First-principles data

tetragonal ordered Sc₀.₅Al₀.₅N (space group P4/nmm, no. 129), (100)-oriented surface, 12.3 Å thick film; HSE06; surface energy 2.63 J/m²